SrTiO3/LaAlO3 superlattice (perovskite structure, (111) orientation), alternating 2 and 2 cation layers, stress-free, space group P1, pseudocubic axes with a ≤ b ≤ c | DFT (PBEsol) (remark: the same calculation in r2SCAN+rVV10 missed its lab check; functionals give different space groups; the cell is polar, so this may be a frozen ferroelectric's response; omits the quantum motion that keeps real SrTiO3 non-polar) | soft-mode frequency along a: 39 cm-1 | soft-mode frequency along b: 142 cm-1 | soft-mode frequency along c: 38 cm-1 | soft-mode share of the ionic permittivity along a: 0.11 | soft-mode share of the ionic permittivity along b: 0.22 | soft-mode share of the ionic permittivity along c: 0.14